DFT results

aqueous equilibrium [Hf(H2O)8]⁴⁺ + F⁻ ⇌ [HfF(H2O)7]³⁺ + H2O by ωB97M-V/C-PCM//B3LYP-D4 with no outer waters (remark: the same calculation in ωB97M-V/SMD missed its lab check) => log stability constant (log₁₀ K) at 25 °C 35.3
gas-phase reaction SnH3(vinyl) → SnH2 + C2H4 by ωB97M(2)//PBE0-D3(BJ) (remark: not checked against measurements) => ΔH‡ (298 K), one step 234.5 kJ mol⁻¹
(01-12) twin boundary in corundum Al2O3 by DFT (PBEsol) (remark: from thin grains and few k-points, so it can be tenths of an eV off) => highest filled level measured from the bulk valence band maximum 0.06 eV, lowest unoccupied level relative to the bulk conduction band minimum -0.22 eV
CH3C(O)O(ads) → CH2C(O)O(ads) + H(ads) on the Ru(10-15) surface by harmonic transition-state theory on r2SCAN+rVV10//rev-vdW-DF2 (remark: the same calculation in rev-vdW-DF2 missed its lab check on barriers) => log10(k_f/s⁻¹) at 200 °C 3.7, log10(k_f/s⁻¹) at 300 °C 5.1, log10(k_f/s⁻¹) at 400 °C 6.1, log₁₀(k_−1/s⁻¹), reverse step, per site with θ = 1 for each reacting adsorbate, T = 300 °C 5.9
aqueous cleavage of the Si-O bond of SiF3-OSO2OH (a cluster model of SiO2 in sulfuric acid) by F⁻, 3 additional explicit water molecules, 1 M etchant, associative mechanism by LC-ωPBE-D3(BJ)/SMD//B3LYP-D4 (remark: this method missed its lab check) => Gibbs energy of activation at 25 °C taken as the largest increase from the reactants or any preceding minimum 25.3 kJ mol⁻¹, log10 of the Eyring rate constant per bond (s⁻¹) at 25 °C and 1 M etchant 8.4
non-crystalline HfO2 with 6.7 surface OH groups per square nanometer, reaction O-H* + HfCp(NMe2)3 → O-Hf(C5H5)(NMe2)2* + HNMe2 (HfCp(NMe2)3 = (cyclopentadienyl)tris(dimethylamido)hafnium) at a full inhibitor layer of methanesulfonic acid (bound by MeSO3H + OH* → CH3SO3* + H2O; 4.2 per nm²), 1.19 nm² supercell, gas pressure 10 Pa by transition-state theory on HSE06-D3(BJ)//r2SCAN+rVV10 (remark: not checked against measurements; a higher saddle may lie on the way; an unconfirmed saddle; one patch of a glass that a learned potential made; with estimated vibrations) => log10 of the rate constant from the adsorbed state in s⁻¹ at 250 °C -18.1
clean copper (111) surface, (cyclopentadienyl)tris(dimethylamido)hafnium adsorbed on a full inhibitor layer of butylamine (bound by BuNH2 → C4H10N* + ½ H2; 6.1 per nm²), less one molecule per cell,, 1.48 nm² surface unit cell by transition-state theory on optB88-vdW//r2SCAN+rVV10 (remark: not checked against measurements; with estimated vibrations) => log10(k_des/s⁻¹) for molecular desorption at 150 °C 11.2, log10(k_des/s⁻¹) for molecular desorption at 250 °C 12.7
aqueous Si(NH2)3-N(CH3)SiH3 + HF + H3O⁺ reaction (Si–N cleavage, SiCN cluster model), 3 extra explicit H2O, [preassociated etchant] = 1 M, associative mechanism by LC-ωPBE-D3(BJ)/SMD//B3LYP-D4 (remark: this method missed its lab check; in ωB97M-V/SMD it lies below a neighboring minimum, so is no barrier from that side) => ΔG(TS4) vs. separated reactants (H transfer, 25 °C) -132.3 kJ mol⁻¹
a-Si3N4 with 4.3 NH2/nm² and 4.3 NH/nm², reaction N-H* + SiH2I2 → N-SiH2I* + HI, 1.16 nm² supercell, gas pressure 10 Pa by transition-state theory on r2SCAN+rVV10 (remark: this method missed its lab check on sticking probabilities; its edge-sharing tetrahedra may be unusually reactive; one patch of a glass that a learned potential made; the adsorbed molecule has a nearly broken bond; the slab has a lower form) => Arrhenius E_a of the reaction from the adsorbed state at 250 °C 0.44 eV, log10(ν / s⁻¹) of the reaction out of the adsorbed state at 250 °C 11.7, log10 of the rate constant from the adsorbed state in s⁻¹ at 250 °C 7.5
(101)-oriented alpha-cristobalite SiO2 with 4.9 Q3 Si-OH surface sites per nm², band of the rock of NH2 bonded to Hf (one mode per cell) at the reacting site after the step O-HfCl3* + NH3 → O-HfCl2(NH2)* + HCl (earlier: HfCl4 binds at O-H and loses Cl as HCl), 1.6 nm² supercell by DFT (PBEsol) (remark: not checked against measurements; the product may have lower forms) => integrated IR absorption intensity per cell, polarised along the surface normal 0.1 km/mol
CH3N(C)CHCNC/Co(0001) adsorption system by rev-vdW-DF2 => total net Bader charge summed over the adsorbate atoms -1.07 e, adsorbate-induced work function change, one adsorbate per 0.85 nm² -0.98 eV, highest harmonic vibrational frequency of the adsorbate 3095 cm^-1
ionizing electron–molecule collision e + Sn(O2CH) → O2CH + Sn⁺ + 2e in the gas phase by ωB97M-V//ωB97X-D3(BJ) (remark: not checked against measurements) => thermochemical reaction threshold ΔE(0 K) 11.19 eV
H_i defect in amorphous In-Ga-Zn oxide, cation ratio In:Ga:Zn = 2:2:1, 168-atom supercell, sample 3 by HSE06 (relaxed in HSE06) + transition-state theory with r2SCAN prefactors (remark: a learned potential made the glass; the activation energy is too high, to judge by measurements) => E_a(D) of the defect (q = +1, 100–400 °C) 1.23 eV, log D_0 (base 10, D_0 in cm²/s) from the Arrhenius relation D = D_0 exp(-E_a/kT), q = +1, 100 to 400 °C -1.8
ZnInGaO4 (#160), Al replacing Zn (AlZn), modeled as ordered, q = +1 defects at 1E20/cm³, no phonon scattering by electrons or holes by HSE06 (partly with r2SCAN force constants) + T-matrix and Boltzmann transport (remark: the same calculation in r2SCAN missed its lab check on dopants that give free carriers; the defect's scattering is probably a little low; the real, disordered material conducts heat much less well) => κ_lat perpendicular to c at 300 K 25.4 W/(m K), lattice thermal conductivity along the c axis at 300 K 18.5 W/(m K)
the reaction CHCHCHCCHO* → CCHCHCCHO* + H* on Ir(111) by harmonic transition-state theory on rev-vdW-DF2 (remark: this method missed its lab check on barriers) => log10(k_f/s⁻¹) at 200 °C 7.9, log10(k_f/s⁻¹) at 300 °C 8.9, log10(k_f/s⁻¹) at 400 °C 9.6, log₁₀(k_−1/s⁻¹), reverse step, per site with θ = 1 for each reacting adsorbate, T = 300 °C 7.5
otherwise H-covered Si(110), reaction Si2H6(g) → Si2H5* + H* (dissociative adsorption) at two top atoms that surface each other across a trough (bare Si and bare Si), 1.25 nm² cell by transition-state theory on r2SCAN+rVV10 (remark: this method missed its lab check on barriers; a barrierless path may exist) => log10 of the rate in s⁻¹ per unoccupied site for gas-phase reactant at 1 Torr crossing the barrier at 400 °C 3.3, log10 of the rate in s⁻¹ per unoccupied site for gas-phase reactant at 1 Torr crossing the barrier at 600 °C 3.2, log10 of the rate in s⁻¹ per unoccupied site for gas-phase reactant at 1 Torr crossing the barrier at 800 °C 3.2, log10 of the rate in s⁻¹ per unoccupied site for gas-phase reactant at 1 Torr crossing the barrier at 1000 °C 3.3, log10 of the surface reaction rate constant in s⁻¹, starting from the adsorbed state, at 400 °C 11.0, log10 of the surface reaction rate constant in s⁻¹, starting from the adsorbed state, at 600 °C 11.1
MgO (Fm-3m), vacancy of Mg, in its lowest form at each charge by hybrid DFT (HSE06) (remark: the supercell may bias an open shell's anisotropy; not checked against measurements) => lowest eigenvalue of the elastic dipole tensor in charge state 0 (positive for lattice expansion) 0.3 eV, middle principal value of the elastic dipole tensor P_ij at q = 0 (positive = expands the crystal) 3.5 eV, largest principal value of the elastic dipole tensor in charge state 0 (positive for lattice expansion) 3.5 eV
TiSi (#62), unsupported 1.25-nm-thick nanosheet with (001) faces, made, 20-atomic-layer slab, Si/Ti-terminated on both sides with an as-cut spacing of 1.13 Å to the next Si/Ti layer, transport along [100] at 300 K by DFT (r2SCAN) (remark: not checked against measurements) => ballistic conductance per unit width G/W 3.56 G₀/nm, Sharvin conductance per unit area 0.221 ×10¹⁵ S/m², ballistic conductance per unit area relative to bulk 0.926, (σ/τ)/(σ/τ)_bulk at equal constant τ 0.410
BaTiO3 (perovskite, 8 f.u. cell, 5 Hf in place of Ti), one quasi-random cell, stress-free, space group Pm, pseudocubic axes a ≤ b ≤ c, single domain at 0 K and fixed strain by DFT (LDA) (remark: the same calculation in r2SCAN+rVV10 missed its lab check; the cell is polar, so this may be a frozen ferroelectric's response) => average total (electronic + ionic) dielectric constant 54.9, static dielectric constant along a 67.0, static permittivity in the b direction 48.7, static dielectric constant along c 49.0
CuAl (C2/m), Co on Cu's site, the 4i Cu site whose nearest neighbor is Al at 2.49 Å, cell with β = 125° by RPBE (remark: not checked against measurements) => defect formation energy relative to the lowest-energy Co site at the Cu-rich limit where a native defect becomes spontaneous 0.05 eV, defect formation energy relative to the lowest-energy Co site at the Al-rich limit where a native defect becomes spontaneous 0.05 eV, ΔE_f relative to the most stable Co site (midpoint chemical potentials) 0.05 eV
a stack of α-In2Se3-type In2S3 (fourfold side down), α-In2Se3-type In2S3 (fourfold side down) and α-In2Se3-type In2S3 (fourfold side up) (bottom to top) in AbBcA BaAcB AcBbA stacking, sites lettered from the bottom, anions in capitals by r2SCAN+rVV10 (remark: not checked against measurements; rough, as the gap is nearly or fully closed) => calculated band gap 0.07 eV
amorphous 10:1:1 indium-gallium-zinc oxide, In atom (bonded to 6 O; 3.77 Å from the defect) at interstitial H (charge -1; as a hydroxyl; nearest metals In at 2.6 Å, In at 2.7 Å, In at 2.7 Å, In at 2.8 Å and In at 2.9 Å) by LAK on r2SCAN geometries (remark: such values missed their lab check, which had only other elements; a learned potential made the glass; it may ionize in a larger cell; metals trap two of the electrons, and in HSE06 such forms are almost never as stable as charge +1) => ¹¹⁵In C_Q 172 MHz
β-Ga2O3(010) prehydroxylated to 5.8 terminal and 5.8 bridging OH per nm² and then modified by exchanging 11.6 OH per nm² for Cl, removal of one surface atom as GaCl3(g), surface unit cell of 1.37 nm² by r2SCAN+rVV10 (remark: not checked against measurements; a rebuilt layer, which a real surface needn't reach; an upper bound) => lowest-energy removal cost among the sites examined, any ligands taken off the surface 1.77 eV
the gas-phase dissociative electron attachment e⁻ + nacnac → CH3NC(CH3)CHCCH3⁻ + NMe, parent molecule: the neutral radical of the N,N'-dimethyl-2,4-pentanediiminato ligand by B2GP-PLYP-D3(BJ)//ωB97X-D3(BJ) (remark: not checked against measurements; spin-contaminated) => thermochemical reaction threshold ΔE(0 K) 2.78 eV